TlBH4 (thallium(I) borohydride) (space group F-43m, cubic), (110) surface; r2SCAN meta-GGA; surface energy per unit area 0.18 J m⁻²
Ba2 Cr1 Nb1 O6 (space group P63/mmc, hexagonal); r2SCAN meta-GGA; total magnetic moment per atom 0.00 Bohr magnetons per atom
Ba1 Mo4 O16 P2 (space group I-42m, tetragonal); r²SCAN+U; crystallographic density D_x 4.43 g cm⁻³
FeSi-type PdGa; phonons alone in r²SCAN, at 300 K; r2SCAN electron mean free path at 300 K, including any spin-orbit correction 12.1 nm; phonon-limited electrical resistivity at 300 K (r2SCAN, including any spin-orbit correction) 14.58 μΩ cm
jacobsite (manganese ferrite), temperature: 300; HSE06 hybrid DFT; Γ_4ph/Γ_total of heat-carrying modes (300 K, BTE, HSE06) 5.0 %; phonon mean free path at 50% cumulative lattice thermal conductivity at 300 K (BTE, HSE06) 100.5 nm
Ge2 Sc2 Zn1 (space group P4/mbm, tetragonal); r2SCAN meta-GGA; electrical resistivity due to phonon scattering at 300 K in the direction of highest conductivity (r²SCAN plus any spin-orbit coupling correction) 36.94 μΩ cm
Mg1 Se2 Zn1 (space group P-4m2, tetragonal), carriers: electrons; full matrix elements in PBEsol, on HSE06's bands; full-matrix-element electron mobility 450 cm²/(V s)
Ir3 Ni1 Si2(211) surface (space group P-4m2, tetragonal), ISPIN = 1; r2SCAN meta-GGA; surface energy per unit area 2.33 J m⁻²